At the PBE level, GeSi4 [R3m] (-1% uniaxial strain along [0001]) shows a strain-induced change in total energy of 1.136 meV per atom and a uniaxial stress σ (positive in tension) of -1.700 GPa.

According to PET-OMat-S (machine-learned potential), TiO2(B) [C2/m] (-3% biaxial strain in the (001) plane) has a strain-induced change in total energy of 23.06 meV per atom and an average in-plane stress (tensile positive) of -9.668 GPa.

According to SevenNet-l3i5 (machine-learned potential), TiIn3O6 [R3] (+1.2% uniaxial strain along [11-20]) has a strain-induced change in total energy of 0.793 meV per atom and a uniaxial stress σ (positive in tension) of 1.669 GPa.

According to LDA, LiPbAlBi2 [Pmmm] (+3.6% biaxial strain in the (001) plane, other dimensions held) has a strain-induced change in total energy of 12.96 meV per atom and an average in-plane stress (tensile positive) of 1.772 GPa.

At the PBE level, InAl2GaO6 [R3] (+1% biaxial strain in the (0001) plane) shows a strain-induced change in total energy of 2.623 meV per atom and an average in-plane stress (tensile positive) of 4.446 GPa.

At the CHGNet 0.3.0 (machine-learned potential) level, an atomically thin sheet of Ge2SSe (+1% uniaxial strain along a shortest lattice vector) (remark: doubtful: it relaxed to a cell whose proportions differ from the given one's by over 8%) shows a strain-induced change in total energy of 0.287 meV per atom and a uniaxial membrane stress (negative in compression) of 0.249 N/m.

At the PBE level, CdP4 (cadmium tetraphosphide) [P2_1/c] (+2.25% uniaxial strain along [001]) (remark: doubtful: it includes the strain energy of another functional's geometry) shows a strain-induced change in total energy of -0.703 meV per atom.

According to PET-OMat-S (machine-learned potential), RuCo2NiSi8 [R3m] (+2% biaxial strain in the (10-10) plane, other dimensions held) has a strain-induced change in total energy of 10.35 meV per atom and an average in-plane stress (tensile positive) of 6.102 GPa.

According to PBEsol, AlInN2 [R3m] (+2% biaxial strain in the (0001) plane) has a strain-induced change in total energy of 10.24 meV per atom and an average in-plane stress (tensile positive) of 6.282 GPa.

According to r2SCAN, Ba2GaTaO6 [P4/mmm] (-1.2% biaxial strain in the (100) plane) has a strain-induced change in total energy of 3.820 meV per atom and an average in-plane stress (tensile positive) of -3.951 GPa.

According to PET-OMAD-S (machine-learned potential), MgZn3O4 [Pm] (-0.75% biaxial strain in the (010) plane) has a strain-induced change in total energy of 0.854 meV per atom and an average in-plane stress (tensile positive) of -1.524 GPa.

At the MACE-MPA-0 (machine-learned potential) level, HfMoN2 [P-6] (+1% uniaxial strain along [0001]) shows a strain-induced change in total energy of 0.853 meV per atom and a uniaxial stress σ (positive in tension) of 2.270 GPa.

According to PBEsol, WMoSi4 [C2/m] (+2% uniaxial strain along [100]) has a strain-induced change in total energy of 7.803 meV per atom and a uniaxial stress σ (positive in tension) of 9.264 GPa.

At the PBE level, Sn3GeO8 [C2/m] (-4.5% uniaxial strain along [100], other dimensions held) (remark: doubtful) shows a strain-induced change in total energy of 17.61 meV per atom.

According to PBE, YScN2 [P4/mmm] (+1.8% shear strain between [001] and [110]) has a strain-induced change in total energy of 1.856 meV per atom and a τ of 2.497 GPa.

At the PET-OMAD-S (machine-learned potential) level, ZrO2 (zirconia) [P4_2/nmc] (+3.6% biaxial strain in the (001) plane, other dimensions held) shows a strain-induced change in total energy of 47.32 meV per atom and an average in-plane stress (tensile positive) of 17.63 GPa.